crystal & space group & method & calculated band gap [eV] \\
\hline
Zn$_2$BeO$_3$ (zinc beryllium oxide) & Imm2, no. 44 & HSE06 hybrid DFT & 3.59 \\